Calculated properties

formula  system  theory  remark  result
amorphous SiO2 with 4.1 OH per nm²  etch step (*O)SiF3 + H2O(g) → *OH + SiF3(OH)(g) (H2O breaking the last Si-O back bond; once the site has reacted with 1 HF), at a site where one Si atom starts bonded to F at 1.56, F at 1.57, F at 1.57, O at 1.59 Å, 1.45 nm² cell  RPBE//r²SCAN+rVV10  r2SCAN+rVV10 missed its lab check on barriers; a higher saddle may lie on the way; one patch of a glass that a learned potential made; one site of one small amorphous model; the surface is metastable, as it has a lower form  Ea from the adsorbed state 1.33 eV; saddle-point energy relative to the separated reactants 0.92 eV; ETS − E_products(ads) 1.27 eV
otherwise clean 2×1-reconstructed Si(001) under an in-plane strain of +3.0%  reaction H* + H* → H2(g) (recombinative desorption) at neighbouring atoms of two dimers in one row (Si-H and Si-H), 2.51 nm² simulation cell  HSE06-D3(BJ)//r²SCAN+rVV10  r2SCAN+rVV10 missed its lab check on barriers; a bare dimer is flat rather than buckled in some state; on this stretched face a flat dimer may be lower  reaction barrier 2.23 eV; barrier for the back reaction of the adsorbed products 0.25 eV